Compound, Space group, System, Functional, Remark, Integrated spin magnetization in the atom's Voronoi volume [electrons]
o-hafnium(IV) oxide, Pca21, "F–Y defect pair (F_O–Y_Hf), charge +1, spin 1/2, on the O site with 3 Hf at a mean 2.10 Å, about C1 symmetry, nucleus: Hf with 7 O at 2.04 to 2.22 Å, 2.17 Å from the atom with the most spin", r²SCAN on HSE06 geometries, the electron may be partly the host's own, -0.016
diamond cubic elemental silicon, -, "Au–Te defect pair (Au_Si–Te_Si), charge 0, spin 1/2, about Cs symmetry, nucleus: Te with 3 Si at 2.56 to 2.57 Å and 1 Au at 2.75 Å, part of the defect, 2.75 Å from the atom with the most spin", r²SCAN on HSE06 geometries, -, 0.006
hafnon (hafnium(IV) silicate), -, "P–Si defect pair (P_Si–Si_Hf), charge 0, spin 1/2, about C1 symmetry, nucleus: Hf with 8 O at 2.11 to 2.26 Å, 6.21 Å from the atom with the most spin", DD-PBE0 on HSE06 geometries, -, 0.001
beta-Si3N4, P63/m, "Pd on Si's site, charge -3, spin 1/2, about C1 symmetry, nucleus: Si with 4 N at 1.65 to 1.77 Å, 3.22 Å from the atom with the most spin", DD-PBE0 on HSE06 geometries, -, 0.006